Computed values

formula & symmetry & method & theoretical band gap [eV] \\
\hline
monoclinic GeNa2O3 & C2/m, no. 12 & r²SCANh & 5.01 \\
tetragonal AsBaGe2Pt & I4mm, no. 107 & r2SCAN & 0.00 \\